DFT results

UNa3F8 (I4/mmm, tetragonal) | r2SCAN+U | site moments (U) 0.86 μB
kagome-staircase V2Ni3O8 | r2SCAN+U | site moments (V) 0.04 μB
ZnAu2Mn (Fm-3m, cubic) | r2SCAN | site moments (Mn) 4.17 μB | site moments (Au) 0.04 μB
NiPtF6 (R-3) | r2SCAN+U | site moments (Ni) 1.74 μB
full-Heusler MnCo2Ge | r2SCAN | site moments (Co) 1.04 μB | site moments (Mn) 3.17 μB | site moments (Ge) -0.05 μB [experiment: ordered moment = 0.75 μB (for Co, spin moment, neutron scattering), ordered moment = 3.61 μB (for Mn, spin moment, neutron scattering)]
RhSrF6 (P-1, triclinic) | r2SCAN | site moments (Rh) 0.58 μB
IrCu3Cs2F12 (R-3m, rhombohedral) | r2SCAN | site moments (Ir) 0.50 μB